Q: What does r2SCAN+rVV10 give for Ba3Ga2As4 in C2/m?
A: The cell volume per atom is 29.0 Å^3/atom.

Q: What does r2SCAN+rVV10 give for C12H12CoO6 in #14?
A: The J_s is 0.12 T.

Task: estimate the r²SCAN result for B6 Ru1 Tb2 in #55.
Answer: CIE 1976 lightness 75, redness (a*) -2, color parameter b* 2 and chroma C* 3

Q: What does r²SCAN give for O8 P2 Sn1 Tc1 in #12?
A: The net magnetic moment μ is 0.00 μ_B/atom.

Q: What does r2SCAN+rVV10 shifted to the HSE06 gap give for S8 Tb3 Tl4 Tm1 in #166?
A: The refractive index in the long-wavelength limit is 2.59, the high-frequency dielectric constant ε_∞ is 6.69, the n(589 nm) is 2.76, the long-wavelength birefringence is 0.077, the Δn(589 nm) is 0.096 and the lowest photon energy with direct absorption coefficient α_dir ≥ 1 μm⁻¹ is 3.23 eV.

Task: estimate the r2SCAN+rVV10 result for Ag1 Ba1 Pt1 Sb2 in #129.
Answer: imaginary part of the interband dielectric function at 0.5 eV 40, imaginary part of the interband dielectric function at 0.75 eV 30, imaginary part of the interband dielectric function at 1 eV 28, imaginary part of the interband dielectric function at 1.25 eV 16, imaginary part of the interband dielectric function at 1.5 eV 12 and imaginary part of the interband dielectric function at 2 eV 7.4

Q: What does r²SCAN give for P2 Pt6 Sr1 in #205?
A: The imaginary part of the interband dielectric function at 3 eV is 13 and the imaginary part of the interband dielectric function at 5 eV is 6.9.

Task: estimate the r²SCAN result for La1 Ni2 Sn2 in #129.
Answer: width of the energy range where the principal components of Re ε differ in sign 0.00 eV and average imaginary part of the interband relative permittivity (800–2500 nm) 25

Q: What does r²SCAN give for LaYCu2As4 in P4mm?
A: The average QTAIM atomic volume of La is 21.2 Å³, the average QTAIM atomic volume of Y is 15.1 Å³, the average QTAIM atomic volume of Cu is 13.1 Å³ and the average QTAIM atomic volume of As is 23.9 Å³.

Q: What does r2SCAN+U give for Cr2 Mo1 O8 Pa1 in #5?
A: The hole mass 11° off the ab-plane normal is 1.3 mₑ, the hole effective mass along [010] is 3.8 mₑ and the m* of holes at 11° from the a-axis is 16 mₑ.

Q: What does r2SCAN+rVV10 give for Cs2 K1 Sb1 in #194?
A: The energy separation between the two highest valence bands is 0.00 eV.

Q: What does r²SCAN give for Ba1 Rh1 Zn1 in #129?
A: The number of electrons in occupied 5p states per Ba atom is 6.0, the centroid of the occupied Ba 5p PDOS (E_F = 0) is -13.98 eV, the number of electrons in occupied 4d states per Rh atom is 8.9, the centroid of the occupied Rh 4d PDOS (E_F = 0) is -1.95 eV, the number of electrons in occupied 3d states per Zn atom is 10 and the centroid of the occupied Zn 3d PDOS (E_F = 0) is -6.98 eV.